reaction Sc(Me-amd)Cp2* → Sc(CH3NC(CH3)NCH2)Cp2* + H* on Al/Sc-terminated Al3Sc(111) precovered with 10.3 Sc per nm², 2.03 nm² cell, Me-amd: N,N'-dimethylacetamidinate | harmonic transition-state theory on r²SCAN+rVV10//rev-vdW-DF2 (remark: the same calculation in rev-vdW-DF2 missed its lab check on clean surfaces' barriers; may include the slab's own magnetism; the program warned about an electronic state; an adsorbate's ring lies on the surface, and has nearly left its metal; an adsorbed state may be short-lived; it may split as it lands; may be too fast, as any rise to the separated fragments isn't counted; further bonds break past the saddle) | log10 of the forward rate coefficient in s⁻¹ at 200 °C: 13.0 | log10 of the forward rate coefficient in s⁻¹ at 300 °C: 13.1 | log10 of the forward rate coefficient in s⁻¹ at 400 °C: 13.1
surface reaction Rh(MeNC(Me)NMe)(CO)2(a) → Rh(CH3NC(CH3)NCH2)(CO)2(a) + H(a) on Rh(111) with a preadsorbed B density of 23.5 nm⁻², 1.57 nm² cell, Me-amd: N,N'-dimethylacetamidinate | harmonic transition-state theory on RPBE//rev-vdW-DF2 (remark: the surface itself rearranges; an adsorbed state may be short-lived; the layer has a lower arrangement that the search missed; the search may have missed a lower arrangement of the layer) | log10 of the forward rate coefficient in s⁻¹ at 200 °C: 7.9 | log10 of the forward rate coefficient in s⁻¹ at 300 °C: 8.7 | log10 of the forward rate coefficient in s⁻¹ at 400 °C: 9.3
reaction Al(Me-amd)Cl2* → Al(Me-amd)Cl* + Cl* on Al-terminated Ni2Al3(10-11), Me-amd: N,N'-dimethylacetamidinate | harmonic transition-state theory on r²SCAN+rVV10//rev-vdW-DF2 (remark: the same calculation in rev-vdW-DF2 missed its lab check on barriers; the barrier may be far too high, as the path may not begin at the reactant's lowest pose) | log10 of the forward rate coefficient in s⁻¹ at 200 °C: 6.6 | log10 of the forward rate coefficient in s⁻¹ at 300 °C: 8.0 | log10 of the forward rate coefficient in s⁻¹ at 400 °C: 8.9 | log10 k_b (s⁻¹ per site, unit coverages) at 300 °C: 4.2 | log10 of the reaction probability per gas-surface collision at 300 °C: 0.0
the reaction MoH2Cp2* → MoHCp2* + H* on Mo(321) | harmonic transition-state theory on RPBE//rev-vdW-DF2 (remark: an adsorbate's ring lies on the surface, and has nearly left its metal; the barrier may be too low, as DFT didn't follow the whole path; it probably has a faster way to split) | log10 of the forward rate coefficient in s⁻¹ at 200 °C: 12.6 | log10 of the forward rate coefficient in s⁻¹ at 300 °C: 12.6 | log10 of the forward rate coefficient in s⁻¹ at 400 °C: 12.7 | log10 k_b (s⁻¹ per site, unit coverages) at 300 °C: 4.9